- Mo3ReS6Se2 [P3m1]: rev-vdW-DF2 DOS near EF (about ±0.4 eV) 0.265 states/eV per atom
- tetragonal ZnCdPbO3 [No. 99], in the ZnCdSnO3 lattice: rev-vdW-DF2 DOS near EF (about ±0.4 eV) 0.085 states/eV per atom
- trigonal SnSi3 [No. 156], pressurized to 6 GPa: rev-vdW-DF2 DOS near EF (about ±0.4 eV) 0.167 states/eV per atom
- hexagonal Ta5Si3, (0001)-plane biaxial strain: +2%, cell clamped out of plane: PW91 DOS near EF (about ±0.4 eV) 0.674 states/eV per atom
- hexagonal NbV4C3 [No. 194], pressurized to 5 GPa: PBEsol DOS near EF (about ±0.4 eV) 0.595 states/eV per atom
- trigonal Ta2Nb5VN8 [No. 156], pressurized to 6 GPa: r²SCAN DOS near EF (about ±0.4 eV) 0.335 states/eV per atom
- MgTi11Si8 [P4/m], +1.6% biaxial strain in the (001) plane: PBE DOS near EF (about ±0.4 eV) 0.746 states/eV per atom, energy relative to the unstrained structure 5.178 meV atom⁻¹, half-trace of the in-plane stress tensor (compression negative) 3.649 GPa
- orthorhombic VMo3Ge4Si4 [No. 44], under biaxial strain of +2.4% in the (001) plane: r²SCAN DOS near EF (about ±0.4 eV) 0.283 states/eV per atom, energy relative to the unstrained structure 20.03 meV atom⁻¹, half-trace of the in-plane stress tensor (compression negative) 9.046 GPa
- monoclinic NbSiCSn [No. 8], in the GeSiCSn lattice: PBEsol DOS near EF (about ±0.4 eV) 0.470 states/eV per atom
- monoclinic CoNiSi4 [No. 12], under biaxial strain of -4.5% in the (010) plane: PBEsol DOS near EF (about ±0.4 eV) 0.201 states/eV per atom
- tetragonal YScV2Si4S4 [No. 107]: PBEsol DOS near EF (about ±0.4 eV) 0.443 states/eV per atom
- Li4GaBSb2 [R-3m], at 3 GPa: r2SCAN+SOC DOS near EF (about ±0.4 eV) 0.199 states/eV per atom
- tetragonal LaMn4Al8 [No. 139]: LDA DOS near EF (about ±0.4 eV) 0.652 states/eV per atom, spin polarization near EF -26.69 %, maximum atom-resolved spin moment 2.461 μ_B
- orthorhombic InB7N8 [No. 25]: LDA DOS near EF (about ±0.4 eV) 0.043 states/eV per atom
- orthorhombic TiRu2IrO8 [No. 35]: revTPSS DOS near EF (about ±0.4 eV) 0.526 states/eV per atom
- Fe2AlO4 spinel: MS2 DOS near EF (about ±0.4 eV) 0.329 states/eV per atom, spin polarization near EF -99.84 %, maximum atom-resolved spin moment 3.867 μ_B
- trigonal TiMo3Se3Te5 [No. 156], under biaxial strain of +3% in the (0001) plane: LDA DOS near EF (about ±0.4 eV) 0.268 states/eV per atom
- rhombohedral CoO [No. 166]: PBEsol DOS near EF (about ±0.4 eV) 0.828 states/eV per atom
- tetragonal Bi [No. 129]: r2SCAN+rVV10 (remark: doubtful) DOS near EF (about ±0.4 eV) 0.539 states/eV per atom
- monoclinic AlB7N6P2 [No. 6]: LDA DOS near EF (about ±0.4 eV) 0.118 states/eV per atom
- delta3-MoN, (0001)-plane biaxial strain: +2.25%, cell clamped out of plane: r2SCAN+D3(BJ)+SOC DOS near EF (about ±0.4 eV) 0.366 states/eV per atom
- cubic KCd13 [No. 226]: LDA DOS near EF (about ±0.4 eV) 0.240 states/eV per atom
- HfMoAs2O2 [C2/m]: TPSS DOS near EF (about ±0.4 eV) 0.294 states/eV per atom
- tetragonal WMoRuO9 [No. 99], (110)-plane biaxial strain: +2%, cell clamped out of plane: PBE (remark: doubtful) DOS near EF (about ±0.4 eV) 0.326 states/eV per atom